Computed values

crystal, space group, system, theory, remark, result
α-quartz SiO2, P3221, "B on Si's site next to interstitial Li, charge -1, spin 1/2, about C1 symmetry", PBEsol on HSE06 geometries, this charge is never the stable one, summed spin population Σρ(B) 0.00 electrons; summed spin population Σρ(Li) 0.18 electrons; summed spin population Σρ(O) 0.42 electrons; summed spin population Σρ(Si) 0.41 electrons
BN, F-43m, "Be on B's site next to C on N's site, charge -1, spin 1/2, about C3v symmetry", DD-PBE0 on HSE06 geometries, -, summed spin population Σρ(B) 0.04 electrons; summed spin population Σρ(Be) 0.15 electrons; summed spin population Σρ(C) 0.56 electrons; summed spin population Σρ(N) 0.25 electrons
4H-SiC, P63mc, "B on C's site next to Mg on Si's site, 4H polytype, charge -2, spin 1/2, on the quasi-cubic site of C and the quasi-cubic site of Si, about C3v symmetry", PBEsol on HSE06 geometries, -, summed spin population Σρ(B) 0.47 electrons; summed spin population Σρ(C) 0.28 electrons; summed spin population Σρ(Mg) 0.10 electrons; summed spin population Σρ(Si) 0.15 electrons
MgO, -, "B(Mg)-Sc(Mg) complex, charge -1, spin 1/2, about Cs symmetry", r²SCAN on HSE06 geometries, -, summed spin population Σρ(B) 0.58 electrons; summed spin population Σρ(Mg) 0.06 electrons; summed spin population Σρ(O) 0.23 electrons; summed spin population Σρ(Sc) 0.14 electrons
Si2N2O, "Cmc21, #36", "B(Si)-P(Si) complex, charge +1, spin 1/2, about C1 symmetry", DD-PBE0 on HSE06 geometries, not fully relaxed, summed spin population Σρ(B) -0.01 electrons; summed spin population Σρ(N) 0.93 electrons; summed spin population Σρ(O) 0.08 electrons; summed spin population Σρ(P) 0.00 electrons; summed spin population Σρ(Si) 0.00 electrons